* Ca8PdAu2 [Cm, No. 8]: r²SCAN electrons per atom (filled shells, Pd 4d) 9.7, band centre from the Fermi level (filled shells, Pd 4d) -3.00 eV, electrons per atom (filled shells, Au 5d) 9.8, band centre from the Fermi level (filled shells, Au 5d) -4.87 eV
* Cu3(SeO3)2Br2 [C2/m, No. 12]: r²SCAN+U+rVV10 electrons per atom (filled shells, Cu 3d) 9.2, band centre from the valence band top (filled shells, Cu 3d) -3.61 eV, electrons per atom (filled shells, Se 4p) 2.1, band centre from the valence band top (filled shells, Se 4p) -5.44 eV, electrons per atom (filled shells, Br 4p) 5.5, band centre from the valence band top (filled shells, Br 4p) -1.20 eV